Calculated properties

We ran r2SCAN+rVV10 on initially bare amorphous InGaZnO4, after adsorbing 3.4 HF per nm² (1.16 nm² cell) (remark: a rebuilt layer, which a real surface needn't reach; one patch of a glass that a learned potential made) and found that its mean net atomic charge (Bader) of added F with 1 Ga neighbours is -0.75 e and its d_F-Ga (avg.), added F bound to 1 Ga is 1.764 Å. When near-interface Ti_Si in the Si₄O₅N₂/Si(001) system (3.1 Å into the Si from interface 1) is calculated with HSE06 (remark: one site in one model; shallow levels aren't counted), the ground-state charge state in the p-type limit (EF at the Si VBM) is 0.00 e and the stable charge state with the Fermi level at the conduction band minimum of Si is -1 e. We ran transition-state theory on PBEsol with r2SCAN+rVV10's prefactor on a single Au adatom at an A step (with a square microfacet) of Ir(111) (remark: the same calculation in r2SCAN+rVV10 missed its lab check on barriers) and found that its per-path rate constant for adatom hopping on the terrace at 25 °C is 1.2e+09 s⁻¹, its per-path rate constant for adatom hopping on the terrace at 100 °C is 4.9e+09 s⁻¹, its per-path rate constant for adatom hopping on the terrace at 250 °C is 2.4e+10 s⁻¹ and its per-path rate constant for adatom hopping on the terrace at 400 °C is 5.8e+10 s⁻¹. We ran PBEsol ΔSCF on r2SCAN+rVV10 geometries on an I atom (bonded to Si) of intact adsorbed SiH2I2 on uncovered (100) face of Si₀.₅Ge₀.₅, reconstructed into asymmetric dimers with primitive (2×2) periodicity (coverage 0.82 per nm²) (remark: not checked against measurements; one random arrangement of the alloy; at best metastable, as a reacted form is lower; less sure, as electrons probably drifted into a level that the hole pulls down) and found that its I 3d5/2 core-electron binding energy shift (ΔCEBE) relative to I bound to Si in an isolated SiH₂I₂ molecule is -1.09 eV. When the aqueous oxidation of the Si-Si bond of SiH(NH2)2-SiH3 (a cluster model of silicon-rich nitride) by peracetic acid (3 further explicit waters, etchant at 1 mol/L, multistep oxidation) is calculated with LC-ωPBE-D3(BJ)/SMD//B3LYP-D4 (remark: this method missed its lab check), the Gibbs free energy of the reactant complex relative to the separated reactants at 25 °C is 18.4 kJ/mol, the G(TS1) − G(separated reactants) for Si–O formation at 25 °C is 33.2 kJ/mol, the ΔG(INT) vs. separated reactants (adduct, 25 °C) is -17.7 kJ/mol, the ΔG of the second saddle point relative to separated reactants, 2 new Si-O bonds, Si-Si and O-O bond rupture, 25 °C is 28.4 kJ/mol and the Gibbs free energy of the product complex relative to the separated reactants at 25 °C is -587.2 kJ/mol. When the gas-phase ligand exchange VOCl3 + Al(N(CH3)2)3 → VO(N(CH3)2)Cl2 + Al(N(CH3)2)2Cl is calculated with r2SCAN-D4 on a saddle from the learned potential OrbMol-v2 (remark: not checked against measurements; DFT didn't confirm this saddle), the transition-state energy without ZPE or thermal corrections vs. the free reactants (singlet route, step 2 of 2) is -123.0 kJ/mol. When a Zn atom (with a share of the trapped electrons; neighbours O at 1.94, 1.94 and 2.37 Å; nearest metal Ga at 2.36 Å; 1.82 Å from the defect) at an O vacancy with one H 4.0 Å away (charge -1; as H on metal; the missing O was bonded to 2 Ga and 2 Zn; the metals nearest to the vacant site are Ga at 1.3 Å, Zn at 1.8 Å, Zn at 2.0 Å, Zn at 3.1 Å and Ga at 3.6 Å) in amorphous In-Ga-Zn-O (In:Ga:Zn = 1:3:6) is calculated with r2SCAN (remark: such values missed their lab check; a learned potential made the glass; metals trap two of the electrons, and in HSE06 such forms are almost never as stable as charge +1; includes a lasting rearrangement of the glass), the ⁶⁷Zn quadrupolar coupling constant C_Q is 39.0 MHz and the asymmetry parameter η of the electric field gradient tensor is 0.63. When the (Y_Hf–Sc_Hf) defect complex in HfZrO₄ (hafnium zirconate) in Pc, No. 7 (polar orthorhombic phase, Hf and Zr in alternate (001) planes, charge -1, spin 1/2, about C1 symmetry, nucleus: O with 1 Hf at 2.08 Å, 1 Sc at 2.19 Å, 1 Zr at 2.22 Å and 1 O at 2.33 Å, 2.33 Å from the atom with the most spin) is calculated with HSE06 (remark: this charge is never the stable one), the ¹⁷O principal hyperfine coupling constant (smallest in magnitude) is 7.35 MHz, the principal component of A(¹⁷O) with the second-largest magnitude is 8.73 MHz, the largest-magnitude principal value of the ¹⁷O hyperfine tensor is -186 MHz and the A_iso^core(¹⁷O) is 55.7 MHz. When freestanding monolayer h-BN with Ru substituted at the B site is calculated with HSE06, the most stable charge state for EF at midgap is 0.00 e, the highest thermodynamically stable charge state is 1 e and the most negative stable charge state is -1 e. We ran r2SCAN molecular dynamics on the recoil ejection of Mo from the surface of clean Mo(100) surface after addition of 1.3 S/nm² (kick along the outward normal to the Mo atom, which has 9 Mo-Mo and 1 Mo-S bonds to the surface and lies 1.42 Å below the highest atom, 0.79 nm² cell at 0 K, one trajectory after a recoil of 7.485 eV) and found that its instantaneous Ek of Mo in the surface-normal direction at 14.84 fs is 6.21 eV, its instantaneous Ek of Mo in the surface-normal direction at 28.18 fs is 4.85 eV, its instantaneous Ek of Mo in the surface-normal direction at 46.5 fs is 3.51 eV, its instantaneous Ek of Mo in the surface-normal direction at 67.99 fs is 2.47 eV, its instantaneous Ek of Mo in the surface-normal direction at 93.04 fs is 1.66 eV and its instantaneous Ek of Mo in the surface-normal direction at 122.77 fs is 1.07 eV. We ran HSE06 on the (Cuᵢ–Sn_Si) defect complex in alpha-quartz silicon(IV) oxide (in its lowest form at each charge) (remark: not checked against measurements) and found that its lowest principal value of the force dipole tensor at defect charge q = +1, Fermi level at the top of the valence band (positive when it dilates the crystal) is 1.0 eV, its middle eigenvalue of the elastic dipole tensor, charge state +1, EF at the valence band maximum (positive for lattice expansion) is 2.9 eV and its largest principal value of the elastic dipole tensor in charge state +1 with the Fermi level at the VBM (positive for lattice expansion) is 9.6 eV. We ran rev-vdW-DF2 on ZrCpCl3 adsorbed on Al-terminated D023-ZrAl3(110) and found that its smallest bond length between Zr of the adsorbate and Al of the surface is 3.10 Å, its shortest Zr(adsorbate)–Zr(surface) bond length is 3.35 Å, its smallest bond length between Cl of the adsorbate and Al of the surface is 2.27 Å, its maximum Zr-C bond length within the adsorbate is 2.60 Å, its length of the longest C-C bond within the adsorbed species is 1.43 Å and its maximum Zr-Cl bond length within the adsorbate is 2.71 Å. We ran r2SCAN+rVV10 on the reaction Al-O + H2O → Al-OH + H-O of one molecule with one Al-O bond in a-LaAlO₃ (at one 1.73 Å bond picked as typical, with the attacked Al bonded to 4 O, and the leaving O to 2 Al and 2 La at angles of 84°, 118° and 131° to the bond, at the transition state) (remark: a learned potential made the glass; other bonds change too; the attacked bond doesn't fully break) and found that its partial-Hessian imaginary frequency (remaining host atoms fixed) is 205 1/cm, its separation between the Al under attack and the departing O is 1.86 Å, its distance between the attacked Al and the O of the molecule is 2.02 Å, its internuclear distance r from the transferred H to the O of the attacking molecule is 2.27 Å and its distance between the leaving-group oxygen and the transferring hydrogen is 0.97 Å. We ran PBE0-D3(BJ)//ωB97X-D3(BJ) on the exchange reaction WOF₄(g) + BCl₃(g) → WOClF₃(g) + BCl₂F(g) (remark: not checked against measurements) and found that its enthalpy of the singlet transition state for step 1 of 2 relative to the separated reactants at 298 K is 6.3 kJ/mol. We ran r2SCAN on a B_Ge center in hexagonal germanium(IV) oxide (net spin 1 μB at charge 0 and 0 μB at charge -1) (remark: one vibration describes it poorly; such values missed their lab check) and found that its SHR in charge state 0, from the geometry of charge state -1 is 19, its ħΩ (charge 0, 0/-1 configuration coordinate) is 21 meV, its SHR in charge state -1, from the geometry of charge state 0 is 38, its ħΩ (charge -1, 0/-1 configuration coordinate) is 53 meV and its photoluminescence linewidth at 0 K for recombination of a conduction-band electron with the defect in charge state 0 is 0.45 eV. When the (Cᵢ–Mg_Si) defect complex in 4H-carborundum in P6₃mc, No. 186 (on the quasi-cubic site of Si, net spin 0 μB at charge +2 and 1 μB at charge +1, in a metastable form at charge +1) is calculated with HISS (remark: the same atoms are lower as another defect; such barriers missed their lab check, and real ones can be far lower), the Marcus electron-capture barrier, q = +2 is 1.21 eV, the classical thermal barrier for hole capture from the 1D configuration-coordinate model, starting charge state +1 is 0.17 eV and the Marcus barrier for valence-band hole capture by the +1 charge state is 0.12 eV. When the (F_O–F_O) defect complex in zircon-type hafnium(IV) silicate (charge +1, spin 1/2, about C2 symmetry, nucleus: Si with 2 O at 1.63 Å and 2 F at 1.79 Å, with the most spin) is calculated with DD-PBE0 on HSE06 geometries (remark: this charge is never the stable one; the isotropic part lacks core polarization), the Si-29 contact hyperfine constant is -1385 MHz and the silicon-29 dipolar hyperfine coupling constant (A∥ − A_iso)/2 is -53.0 MHz. When wurtzite-type ZnO with beryllium substituted on 8.33% of the cation sites ((0001) film at +1% biaxial strain, one quasi-random Zn44Be4O48 cell, uniform polarization reversal through the layered hexagonal structure) is calculated with PBEsol (remark: not checked against measurements), the polarization reversal barrier is 201.5 meV per formula unit, the energy difference between the reversed and initial states at fixed dopant positions is 0.0 meV per formula unit and the switched charge density along c divided by two (Ps) is 84.0 μC/cm². When the reaction RuCp(CO)2* → Ru(CO)2* + (Cp)* on Ru(10-11) is calculated with RPBE//rev-vdW-DF2 (remark: this method puts whole depositions too far uphill), the ΔrE for separately adsorbed species is 0.05 eV. When gaseous Te(tBu) (name: (tert-butyl)tellurium) is calculated with binary-encounter-Bethe (BEB) theory on G0W0 levels//ωB97X-D3(BJ) (remark: not checked against measurements), the total electron ionization cross section at 50 eV is 17.3 Å², the total electron ionization cross section at 70 eV is 17.6 Å², the total electron ionization cross section at 100 eV is 16.5 Å², the total electron ionization cross section at 200 eV is 12.5 Å², the total electron ionization cross section at 500 eV is 7.08 Å² and the total electron ionization cross section at 1000 eV is 4.23 Å². When a C atom (bonded to 3 H and Si; one of 2 alike) of intact adsorbed SiMe2(NMe2)2 on fluorinated monoclinic HfO₂(001) surface with 7.6 bridging F atoms per nm² (coverage 0.95 per nm²) is calculated with r2SCAN ΔSCF on r2SCAN+rVV10 geometries (remark: not checked against measurements; one of several forms of this termination; the surface is metastable, as it has a lower form), the C 1s binding energy shift relative to C bonded to 3 H and one Si in gas-phase SiMe2(NMe2)2 is 0.35 eV, the C 1s core-electron binding-energy shift excluding final-state effects, relative to C coordinated by 3 H and Si in gas-phase SiMe₂(NMe₂)₂ is 1.18 eV and the C 1s final-state shift referenced to C bonded to 3 H and Si in the free Me2Si(NMe2)2 molecule is -0.83 eV. We ran HSE06 on the (Hᵢ–Fe_Ga) defect complex in monoclinic gallium sesquioxide (charge 0, spin 2, on the Ga site with 6 O at a mean 2.00 Å, about C1 symmetry, nucleus: O with 3 Ga at 1.85 to 2.08 Å and 1 Fe at 2.07 Å, 2.07 Å from the atom with the most spin) and found that its atomic p spin population ρp (PAW sphere) is 0.029 electrons. We ran RPBE ΔSCF on r2SCAN+rVV10 geometries on a C atom (bonded to 3 H and C; one of 2 alike) of intact adsorbed SiMe3(NEt2) on adsorbate-free W (110) facet (coverage 0.88 per nm²) (remark: not checked against measurements; the hole is probably overscreened in this small cell; a charge-transfer final state, so the main line may lie higher) and found that its core-level C 1s binding-energy shift (relative to C bonded to 3 H and C in gaseous SiMe3(NEt2), after adding the adsorbate-free surface's work function) is -0.03 eV. We ran r2SCAN+rVV10 on the band of the Al-O stretch of OH bonded to Al (mixed with the motion of the slab's own bonds; the lower in wavenumber of 2 such; 8 modes per cell) on OH/H₂O-terminated AlN(0001) (3:1 ratio, all surface Al atoms capped) (1.0 nm² cell) (remark: the slab has an unscreened polarization field; noisy force constants) and found that its intensity-weighted band centre (harmonic) is 706 1/cm and its ν̃_harm with H replaced by ²H is 714 1/cm.